Calculated properties

ωB97M-V//r2SCAN+rVV10 run on amorphous HfO2 with 6.7 OH per nm², reaction HfCl4 → HfCl3* + Cl* at a full inhibitor layer of 1,2,4-triazole (bound by triazole + OH* → C2H2N3* + H2O; 4.2 per nm²), 1.19 nm² cell (remark: not checked against measurements; one patch of a glass that a learned potential made) finished: transition-state energy (relative to the separated reactants) = 0.43 eV, activation barrier (from the adsorbed state) = 1.95 eV, shift of the transition-state energy by the inhibitor (inhibited less uninhibited surface, each at its best site) = 2.98 eV, reaction energy (from the separated reactants to the adsorbed products) = -0.66 eV
rev-vdW-DF2//r2SCAN+rVV10 run on pristine TiN(100), reaction [C4H9S]* + GaCl3 → Cl* + [C4H9S]GaCl2 at a full inhibitor layer of butanethiol (bound by BuSH → C4H9S* + ½ H2; 5.6 per nm²), 1.78 nm² cell (remark: not checked against measurements; in the adsorbed product the ligand only bridges to the surface; other bonds change too; the reference layer relaxed to a lower form) finished: reaction energy (from the separated reactants to the adsorbed products) = -0.10 eV
transition-state theory on ωB97M-V//r2SCAN+rVV10 run on α-cristobalite SiO2(101) surface with 4.9 OCH3 groups per nm², reaction OMe* + RuO4 → RuO4(OMe)* (bound by one of its O in the place of that OMe), 1.63 nm² cell, gas at 10 Pa (remark: r2SCAN+rVV10 missed its lab check on sticking probabilities; its electronic state is in doubt; the product can fall back, so it assumes a further step that takes 1 s; with estimated vibrations) finished: log10 of the net rate per site in s⁻¹, ignoring competing reactions (150 °C) = -25.4, log10 of the net rate per site in s⁻¹, ignoring competing reactions (250 °C) = -23.2, log10 of the net rate per site in s⁻¹, ignoring competing reactions (350 °C) = -21.6, log10 of the net rate per site in s⁻¹, ignoring competing reactions (450 °C) = -20.5
r2SCAN+rVV10 run on Cu(100), with half a layer of Cl in fourfold hollows (c(2×2)), reaction RuO4 → RuO3(Cl)* + O* (insertion of its Ru=O into the surface's bond to Cl, with what it took from the surface in brackets, in which further bonds part too), 1.01 nm² cell (remark: the saddle may be that of another motion) finished: Ru-Cl distance at the transition state (a bond that the reaction forms) = 2.50 Å, O-Cu distance at the transition state (a bond that the reaction forms) = 1.93 Å, Cl-Cu distance at the transition state (a bond that the reaction breaks, shortest of 4) = 3.06 Å, Cl-Cu distance at the transition state (a bond that the reaction breaks, longest of 4) = 4.56 Å, lower bound on the transition state's imaginary frequency = 57 cm-1, zero-point correction to the transition-state energy (relative to the separated reactants) = -0.01 eV